First-principles data

According to RPBE//rev-vdW-DF2, cleavage of H2O2* to 2 OH* on Mo(110) at 2.3 EtCp nm⁻² precoverage (1.75 nm² of surface per periodic cell) (remark: any barrier to entering the layer is left out; no saddle, as the path falls straight to the products) has an E_max of the proposed path vs. gas-phase reactant of 0.42 eV.